First-principles data

Calculations on a Zn atom (bonded to 4 O; 3.58 Å from the defect) at an O vacancy (charge +2; the missing O was bonded to 1 In, 1 Ga and 2 Zn; nearest metals Ga at 2.0 Å, Zn at 2.1 Å, Zn at 2.2 Å, In at 2.4 Å and Ga at 3.5 Å) in amorphous InGaZnO4 with DFT-r2SCAN (remark: not checked against measurements; a learned potential made the glass; without the cell's charged background, about 0.2 eV higher per unit of positive charge; with the core hole its sign may differ) yield an initial-state chemical shift of the Zn 1s binding energy from its mean in the defect-free film of 0.39 eV and an initial-state ΔBE(Zn 1s) vs. the same atom without the defect of 0.41 eV.